amorphous In-Ga-Zn oxide (In:Ga:Zn = 2:3:1), O atom (bonded to 3 In and 1 Ga; 3.52 Å from the defect) at an O vacancy holding one H (charge -1; as H on metal; the missing O was bonded to 1 In and 2 Ga; nearest metals In at 1.8 Å, Ga at 1.8 Å, Ga at 2.4 Å, Zn at 2.8 Å and In at 2.9 Å) by HSE06 on r2SCAN geometries (remark: such values missed their lab check; a learned potential made the glass; metals trap two of the electrons, and in HSE06 such forms are almost never as stable as charge +1) => quadrupole coupling C_Q of ¹⁷O 2.80 MHz
amorphous Ga2O3, O atom (bonded to 3 Ga; 2.84 Å from the defect) at an O vacancy holding one H (charge +1; as H on metal; the missing O was bonded to 3 Ga; nearest metals Ga at 1.8 Å, Ga at 2.2 Å, Ga at 2.3 Å, Ga at 3.1 Å and Ga at 3.6 Å) by HSE06 on r2SCAN geometries (remark: such values missed their lab check; a learned potential made the glass) => quadrupole coupling C_Q of ¹⁷O 6.63 MHz
amorphous In-Zn oxide (In:Zn = 1:1), O atom (bonded to 2 In and 2 Zn at 1.90 to 2.21 Å), defect-free, quenched sample 5 by r2SCAN with semicore states (remark: such values missed their lab check; a learned potential made the glass) => quadrupole coupling C_Q of ¹⁷O -1.29 MHz
In-Ga-Zn oxide (amorphous, 2:1:3 metal atomic ratio), O atom (bonded to 1 In and 2 Zn; to 1 In and 3 Zn without the defect; 3.08 Å from the defect) at an O vacancy (charge 0; the missing O was bonded to 2 In and 2 Zn; nearest metals In at 1.3 Å, Zn at 2.1 Å, In at 2.4 Å, Zn at 3.1 Å and Zn at 3.1 Å) by LAK on r2SCAN geometries (remark: such values missed their lab check; a learned potential made the glass) => quadrupole coupling C_Q of ¹⁷O 4.48 MHz
amorphous Ga-Zn mixed oxide with a molar Ga-to-Zn ratio of 5:1, O atom (bonded to 2 Ga and 1 Zn; 4.00 Å from the defect) at interstitial H (charge -1; as H on metal; nearest metals Ga at 1.7 Å, Ga at 1.9 Å, Ga at 2.7 Å, Ga at 3.3 Å and Ga at 3.4 Å) by HSE06 on r2SCAN geometries (remark: such values missed their lab check; a learned potential made the glass; usually not the lowest form at this charge) => quadrupole coupling C_Q of ¹⁷O 6.31 MHz
amorphous In-Ga mixed oxide with a molar In-to-Ga ratio of 2:1, O atom (bonded to 2 In and 2 Ga at 1.94 to 2.23 Å), sample 5, generated by quenching, no defect introduced by r2SCAN with semicore states (remark: such values missed their lab check; a learned potential made the glass) => quadrupole coupling C_Q of ¹⁷O -2.62 MHz
amorphous Ga-Zn mixed oxide with a molar Ga-to-Zn ratio of 1:1, O atom (neighbours Ga at 1.81 Å (which has 4 O), Zn at 1.93 Å (4 O), Zn at 1.98 Å (5 O); 3.11 Å from the defect) at an O vacancy holding one H (charge -1; as H on metal; the missing O was bonded to 2 Ga and 1 Zn; nearest metals Zn at 1.7 Å, Ga at 1.9 Å, Zn at 2.5 Å, Zn at 3.0 Å and Ga at 3.1 Å) by r2SCAN (remark: such values missed their lab check; a learned potential made the glass; metals trap two of the electrons; includes a lasting rearrangement of the glass) => quadrupole coupling C_Q of ¹⁷O 4.19 MHz, field-gradient asymmetry η 0.45
amorphous In-Ga mixed oxide with a molar In-to-Ga ratio of 1:2, O atom (bonded to 1 In and 2 Ga at 1.85 to 2.30 Å), sample 3, generated by quenching, no defect introduced by r2SCAN with semicore states (remark: such values missed their lab check; a learned potential made the glass) => quadrupole coupling C_Q of ¹⁷O 6.19 MHz
amorphous In-Zn mixed oxide with a molar In-to-Zn ratio of 1:2, O atom (neighbours Zn at 1.97 Å (which has 4 O), Zn at 2.01 Å (4 O), In at 2.15 Å (6 O), Zn at 2.20 Å (4 O); 3.18 Å from the defect) at an O vacancy (charge 0; the missing O was bonded to 2 In and 2 Zn; nearest metals In at 1.7 Å, Zn at 2.1 Å, Zn at 2.4 Å, In at 2.6 Å and Zn at 3.2 Å) by LAK on r2SCAN geometries (remark: such values missed their lab check; a learned potential made the glass; it may ionize in a larger cell) => quadrupole coupling C_Q of ¹⁷O -1.46 MHz, field-gradient asymmetry η 0.59
amorphous In-Ga mixed oxide with a molar In-to-Ga ratio of 3:1, O atom (bonded to 2 In and 1 Ga at 1.83 to 2.15 Å), sample 5, generated by quenching, no defect introduced by r2SCAN with semicore states (remark: such values missed their lab check; a learned potential made the glass) => quadrupole coupling C_Q of ¹⁷O 5.42 MHz
amorphous In-Zn mixed oxide with a molar In-to-Zn ratio of 5:1, O atom (bonded to 4 In; 3.54 Å from the defect) at an O vacancy (charge 0; the missing O was bonded to 3 In; nearest metals In at 1.8 Å, In at 1.9 Å, In at 2.4 Å, Zn at 3.0 Å and In at 3.8 Å) by HSE06 on r2SCAN geometries (remark: such values missed their lab check; a learned potential made the glass) => quadrupole coupling C_Q of ¹⁷O 1.24 MHz
In-Ga-Zn oxide (amorphous, 1:4:1 metal atomic ratio), O atom (bonded to 2 Ga and 1 Zn; 2.90 Å from the defect) at interstitial H (charge +1; as a hydroxyl; nearest metals Zn at 2.4 Å, Ga at 2.5 Å, Ga at 2.5 Å, In at 2.7 Å and In at 2.8 Å) by LAK on r2SCAN geometries (remark: such values missed their lab check; a learned potential made the glass) => quadrupole coupling C_Q of ¹⁷O 4.97 MHz
amorphous Ga-Zn mixed oxide with a molar Ga-to-Zn ratio of 1:2, O atom (bonded to 2 Ga and 1 Zn; 3.23 Å from the defect) at interstitial H (charge +1; as a hydroxyl; nearest metals Ga at 2.3 Å, Zn at 2.4 Å, Ga at 2.4 Å, Ga at 2.6 Å and Zn at 2.7 Å) by LAK on r2SCAN geometries (remark: such values missed their lab check; a learned potential made the glass) => quadrupole coupling C_Q of ¹⁷O 5.32 MHz
amorphous In-Zn oxide (In:Zn = 1:3), O atom (bonded to 4 Zn; 3.92 Å from the defect) at interstitial H (charge -1; as a hydroxyl; nearest metals Zn at 2.4 Å, Zn at 2.7 Å, Zn at 2.7 Å, In at 2.8 Å and In at 2.9 Å) by LAK on r2SCAN geometries (remark: such values missed their lab check; a learned potential made the glass; it may ionize in a larger cell; metals trap two of the electrons, and in HSE06 such forms are almost never as stable as charge +1; includes a lasting rearrangement of the glass) => quadrupole coupling C_Q of ¹⁷O 1.42 MHz
In-Ga-Zn oxide (amorphous, 3:1:1 metal atomic ratio), O atom (bonded to 2 In and 1 Ga; 2.86 Å from the defect) at an O vacancy (charge +2; the missing O was bonded to 3 In and 1 Zn; nearest metals Zn at 2.1 Å, In at 2.3 Å, In at 2.4 Å, In at 2.6 Å and Ga at 3.8 Å) by HSE06 on r2SCAN geometries (remark: such values missed their lab check; a learned potential made the glass) => quadrupole coupling C_Q of ¹⁷O 6.72 MHz
amorphous In-Ga oxide (In:Ga = 1:5), O atom (bonded to 3 Ga; 2.93 Å from the defect) at an O vacancy (charge 0; the missing O was bonded to 3 Ga; nearest metals Ga at 1.4 Å, Ga at 1.8 Å, Ga at 2.2 Å, Ga at 3.4 Å and Ga at 3.4 Å) by r2SCAN (remark: such values missed their lab check; a learned potential made the glass) => quadrupole coupling C_Q of ¹⁷O 5.38 MHz, field-gradient asymmetry η 0.51